Calculated properties

- Zr2TaAuN [P4/mmm]: PBEsol DOS within ~0.2 eV of EF 0.553 states/eV per atom, Voigt–Reuss–Hill shear modulus 80.70 GPa, Young's modulus (Voigt–Reuss–Hill average) 212.7 GPa, single-crystal elastic constant C11 327.0 GPa, single-crystal elastic constant C12 95.37 GPa, single-crystal elastic constant C13 121.0 GPa